Computed values

At the B2GP-PLYP-D3(BJ)//ωB97X-D3(BJ) level, the gas-phase dissociative ionization e⁻ + V(OH)(OEt)3 → V(OEt)3⁺ + OH + 2 e⁻ (remark: not checked against measurements) shows a thermodynamic threshold energy at 0 K of 10.17 eV.